DFT results

AlSiGeNbO<sub>8</sub> in I-4m2; PBEsol; hole effective mass (harmonic mean over directions): 2.384 mₑ